Calculated properties

rhombohedral CdS₃Sn [R3m], atomically thin sheet, 3 ML by PBE+D3(BJ) → average nearest-neighbor distance ⟨dNN⟩ 2.567 angstrom, vertical distance between the top and bottom atoms 23.23 angstrom, average interlayer spacing 8.532 angstrom
rhombohedral Al₂GaIn₂P₅(112̄0) surface [R3m], 6.0 Å thick layer by DFT (PBEsol) → average nearest-neighbor distance ⟨dNN⟩ 2.377 angstrom, distance between the top and bottom atomic planes of the slab 4.642 angstrom, minimum nearest-neighbour distance 2.317 angstrom
MoSi3C4 [P3m1], (11-20) surface, 7.7 Å film by DFT (PBEsol) → average nearest-neighbor distance ⟨dNN⟩ 1.850 angstrom, distance between the top and bottom atomic planes of the slab 6.475 angstrom, minimum nearest-neighbour distance 1.760 angstrom
trigonal PdSeTe(112̄0) surface [P3m1], 3.9 Å thick layer by DFT (PBE) → average nearest-neighbor distance ⟨dNN⟩ 2.537 angstrom, distance between the top and bottom atomic planes of the slab 2.707 angstrom, minimum nearest-neighbour distance 2.529 angstrom
monoclinic Al₄Ni₃(001) surface [C2/m], 9.0 Å thick layer by DFT (PBEsol) → average nearest-neighbor distance ⟨dNN⟩ 2.375 angstrom, distance between the top and bottom atomic planes of the slab 7.391 angstrom, minimum nearest-neighbour distance 2.340 angstrom
ZrTiN [Pmn21], (100) surface, 7.9 Å film by DFT (PBE) → average nearest-neighbor distance ⟨dNN⟩ 2.068 angstrom, distance between the top and bottom atomic planes of the slab 6.330 angstrom, minimum nearest-neighbour distance 1.947 angstrom
antifluorite Rb2Se [Fm-3m], (111) surface, 4.6 Å film by DFT (PBEsol) → average nearest-neighbor distance ⟨dNN⟩ 3.445 angstrom, distance between the top and bottom atomic planes of the slab 2.314 angstrom, minimum nearest-neighbour distance 3.445 angstrom
orthorhombic HfS₃Sn(010) surface [Pnma], 3.7 Å thick layer by DFT-LDA → average nearest-neighbor distance ⟨dNN⟩ 2.400 angstrom, distance between the top and bottom atomic planes of the slab 2.876 angstrom, minimum nearest-neighbour distance 2.343 angstrom
tetragonal BLaNNi(100) surface [P4/nmm], 5.6 Å thick layer by DFT (PBE) → average nearest-neighbor distance ⟨dNN⟩ 1.840 angstrom, distance between the top and bottom atomic planes of the slab 3.663 angstrom, minimum nearest-neighbour distance 1.373 angstrom
tetragonal NiW₂(101) surface [I4/mmm], 8.9 Å thick layer by DFT (PBEsol) → average nearest-neighbor distance ⟨dNN⟩ 2.523 angstrom, distance between the top and bottom atomic planes of the slab 7.157 angstrom, minimum nearest-neighbour distance 2.493 angstrom
WC-type CTa(112̄0) surface [P6̄m2], 7.6 Å thick layer by DFT (PBEsol) → average nearest-neighbor distance ⟨dNN⟩ 2.140 angstrom, distance between the top and bottom atomic planes of the slab 5.812 angstrom, minimum nearest-neighbour distance 2.038 angstrom
InAlO3 [R3c], (11-20) surface, 7.8 Å film by DFT (PBE) → average nearest-neighbor distance ⟨dNN⟩ 1.912 angstrom, distance between the top and bottom atomic planes of the slab 7.097 angstrom, minimum nearest-neighbour distance 1.811 angstrom
orthorhombic Al₂GaP₃(010) surface [Imm2], 11.6 Å thick layer by DFT (PBEsol) → average nearest-neighbor distance ⟨dNN⟩ 2.344 angstrom, distance between the top and bottom atomic planes of the slab 10.07 angstrom, minimum nearest-neighbour distance 2.321 angstrom
monoclinic MoS₄W [C2/m], atomically thin sheet, 2 ML by PBE+D3(BJ) → average nearest-neighbor distance ⟨dNN⟩ 2.403 angstrom, vertical distance between the top and bottom atoms 9.217 angstrom, average interlayer spacing 6.075 angstrom
LiFeSSe [P3m1], (11-20) surface, 3.5 Å film by DFT-LDA (remark: doubtful) → average nearest-neighbor distance ⟨dNN⟩ 2.263 angstrom, distance between the top and bottom atomic planes of the slab 2.063 angstrom, minimum nearest-neighbour distance 2.122 angstrom
WIrO4 [Cmmm], (010) surface, 10.0 Å film by DFT (PBEsol) → average nearest-neighbor distance ⟨dNN⟩ 1.957 angstrom, distance between the top and bottom atomic planes of the slab 9.127 angstrom, minimum nearest-neighbour distance 1.918 angstrom